{"compound": "La₅Cu₂Ga₅", "space_group": "C2/m", "method": "r2SCAN", "absorption of a small sphere in water (400 to 700 nm) [μm²/μm³]": 21, "absorption of a small sphere in water (700 to 1350 nm) [μm²/μm³]": 6.1}
{"compound": "YAu₅", "space_group": "F4̄3m", "method": "r2SCAN", "absorption of a small sphere in water (400 to 700 nm) [μm²/μm³]": 18, "absorption of a small sphere in water (700 to 1350 nm) [μm²/μm³]": 6.1}
{"compound": "TaNiGe", "space_group": "P4/nmm", "method": "r2SCAN", "absorption of a small sphere in water (400 to 700 nm) [μm²/μm³]": 12, "absorption of a small sphere in water (700 to 1350 nm) [μm²/μm³]": 5.2}
{"compound": "Heusler Ru₂MnSi", "method": "r2SCAN", "absorption of a small sphere in water (400 to 700 nm) [μm²/μm³]": 8.8, "absorption of a small sphere in water (700 to 1350 nm) [μm²/μm³]": 4.2}
{"compound": "Ag₇In₂Ga₂", "space_group": "C2/m", "method": "r2SCAN", "absorption of a small sphere in water (400 to 700 nm) [μm²/μm³]": 14, "absorption of a small sphere in water (700 to 1350 nm) [μm²/μm³]": 2.3}
{"compound": "MnCo₅", "space_group": "Cmmm", "method": "r2SCAN", "absorption of a small sphere in water (400 to 700 nm) [μm²/μm³]": 14, "absorption of a small sphere in water (700 to 1350 nm) [μm²/μm³]": 4.5}
{"compound": "La₄Bi₂SbSe", "space_group": "P2/m", "method": "r²SCAN+rVV10", "absorption of a small sphere in water (400 to 700 nm) [μm²/μm³]": 11, "absorption of a small sphere in water (700 to 1350 nm) [μm²/μm³]": 3.4}
{"compound": "Sc₂AsSe", "space_group": "R3̄m", "method": "r2SCAN", "absorption of a small sphere in water (400 to 700 nm) [μm²/μm³]": 12, "absorption of a small sphere in water (700 to 1350 nm) [μm²/μm³]": 17}
{"compound": "La3SbSe2", "space_group": "Immm", "method": "r²SCAN+rVV10", "absorption of a small sphere in water (400 to 700 nm) [μm²/μm³]": 13, "absorption of a small sphere in water (700 to 1350 nm) [μm²/μm³]": 22}
{"compound": "L12-ordered NiPd₃", "method": "r2SCAN", "absorption of a small sphere in water (400 to 700 nm) [μm²/μm³]": 15, "absorption of a small sphere in water (700 to 1350 nm) [μm²/μm³]": 2.9}
{"compound": "Mg₂Pt₄Ga₃", "space_group": "Cmce", "method": "r2SCAN", "absorption of a small sphere in water (400 to 700 nm) [μm²/μm³]": 20, "absorption of a small sphere in water (700 to 1350 nm) [μm²/μm³]": 3.9}
{"compound": "V₂AuAl", "space_group": "I4/mmm", "method": "r2SCAN", "absorption of a small sphere in water (400 to 700 nm) [μm²/μm³]": 9.3, "absorption of a small sphere in water (700 to 1350 nm) [μm²/μm³]": 5.7}
{"compound": "RhGaGe", "space_group": "F4̄3m", "method": "r2SCAN", "absorption of a small sphere in water (400 to 700 nm) [μm²/μm³]": 19, "absorption of a small sphere in water (700 to 1350 nm) [μm²/μm³]": 4.7}
{"compound": "BaAu₂InSe₄", "space_group": "I222", "method": "r²SCAN+rVV10", "absorption of a small sphere in water (400 to 700 nm) [μm²/μm³]": 6.8, "absorption of a small sphere in water (700 to 1350 nm) [μm²/μm³]": 6.4}
{"compound": "LiCu₆Al", "space_group": "P6̄m2", "method": "r2SCAN", "absorption of a small sphere in water (400 to 700 nm) [μm²/μm³]": 21, "absorption of a small sphere in water (700 to 1350 nm) [μm²/μm³]": 2.5}
{"compound": "Sr₂Pt₇GaP₃", "space_group": "I4̄m2", "method": "r2SCAN", "absorption of a small sphere in water (400 to 700 nm) [μm²/μm³]": 18, "absorption of a small sphere in water (700 to 1350 nm) [μm²/μm³]": 4.7}
{"compound": "Ba7Bi3O2", "space_group": "I4/mmm", "method": "r²SCAN+rVV10", "absorption of a small sphere in water (400 to 700 nm) [μm²/μm³]": 10, "absorption of a small sphere in water (700 to 1350 nm) [μm²/μm³]": 4.6}
{"compound": "LaNiZn₂Ga", "space_group": "Imm2", "method": "r2SCAN", "absorption of a small sphere in water (400 to 700 nm) [μm²/μm³]": 20, "absorption of a small sphere in water (700 to 1350 nm) [μm²/μm³]": 5.1}
{"compound": "Sc₅MgAg₄", "space_group": "P4/mmm", "method": "r2SCAN", "absorption of a small sphere in water (400 to 700 nm) [μm²/μm³]": 28, "absorption of a small sphere in water (700 to 1350 nm) [μm²/μm³]": 9.5}
{"compound": "Hf₂TiC₃", "space_group": "P3̄m1", "method": "r2SCAN", "absorption of a small sphere in water (400 to 700 nm) [μm²/μm³]": 15, "absorption of a small sphere in water (700 to 1350 nm) [μm²/μm³]": 6.6}
{"compound": "PtAg₂Au₅", "space_group": "Pbam", "method": "r2SCAN", "absorption of a small sphere in water (400 to 700 nm) [μm²/μm³]": 24, "absorption of a small sphere in water (700 to 1350 nm) [μm²/μm³]": 3.9}
{"compound": "Pt₁₂Si₅", "space_group": "I4/m", "method": "r2SCAN", "absorption of a small sphere in water (400 to 700 nm) [μm²/μm³]": 15, "absorption of a small sphere in water (700 to 1350 nm) [μm²/μm³]": 4.5}
{"compound": "Y₈C₃Se₃S", "space_group": "R3̄m", "method": "r2SCAN", "absorption of a small sphere in water (400 to 700 nm) [μm²/μm³]": 16, "absorption of a small sphere in water (700 to 1350 nm) [μm²/μm³]": 9.2}
{"compound": "Ta₂Ru₅CuB₂", "space_group": "P4/mbm", "method": "r2SCAN", "absorption of a small sphere in water (400 to 700 nm) [μm²/μm³]": 8.2, "absorption of a small sphere in water (700 to 1350 nm) [μm²/μm³]": 3.6}
{"compound": "ScZrS₂", "space_group": "R3m", "method": "r2SCAN", "absorption of a small sphere in water (400 to 700 nm) [μm²/μm³]": 31, "absorption of a small sphere in water (700 to 1350 nm) [μm²/μm³]": 5.6}
{"compound": "Y₂Ir₄InSn₃", "space_group": "P4̄m2", "method": "r2SCAN", "absorption of a small sphere in water (400 to 700 nm) [μm²/μm³]": 18, "absorption of a small sphere in water (700 to 1350 nm) [μm²/μm³]": 6.5}
{"compound": "Ca3Cu4Zn4", "space_group": "Immm", "method": "r2SCAN", "absorption of a small sphere in water (400 to 700 nm) [μm²/μm³]": 28, "absorption of a small sphere in water (700 to 1350 nm) [μm²/μm³]": 2.9}
{"compound": "VCr₄Mn₅", "space_group": "P4/mmm", "method": "r2SCAN", "absorption of a small sphere in water (400 to 700 nm) [μm²/μm³]": 12, "absorption of a small sphere in water (700 to 1350 nm) [μm²/μm³]": 8.3}
{"compound": "CrFe₂", "space_group": "I4/mmm", "method": "r2SCAN", "absorption of a small sphere in water (400 to 700 nm) [μm²/μm³]": 8.6, "absorption of a small sphere in water (700 to 1350 nm) [μm²/μm³]": 4.3}
{"compound": "CuZn₂Ga", "space_group": "P4/mmm", "method": "r2SCAN", "absorption of a small sphere in water (400 to 700 nm) [μm²/μm³]": 7.6, "absorption of a small sphere in water (700 to 1350 nm) [μm²/μm³]": 2.5}
{"compound": "SrZn13", "space_group": "Fm-3c", "method": "r2SCAN", "absorption of a small sphere in water (400 to 700 nm) [μm²/μm³]": 7.7, "absorption of a small sphere in water (700 to 1350 nm) [μm²/μm³]": 2.4}
{"compound": "RhPdPt₆", "space_group": "P4/mmm", "method": "r2SCAN", "absorption of a small sphere in water (400 to 700 nm) [μm²/μm³]": 11, "absorption of a small sphere in water (700 to 1350 nm) [μm²/μm³]": 2.0}